- (1 1 0) HfTaC2 surface in P4/nmm, 11.3-Å-thick slab: PBEsol (remark: doubtful) DOS within ~0.2 eV of EF 0.283 states/eV per atom
- Pd4Au5, (001) film, about 12 Å thick ({100} on the underlying cubic axes), with Zn for the outermost Au: HSE12 DOS within ~0.2 eV of EF 0.236 states/eV per atom
- V5GaGe2 in I4/mcm, (101) surface, 8.5 Å film: HSE06 DOS within ~0.2 eV of EF 0.416 states/eV per atom
- Ti2NiAl in I4/mmm, (100) surface, 10.3 Å film: PBEsol DOS within ~0.2 eV of EF 1.069 states/eV per atom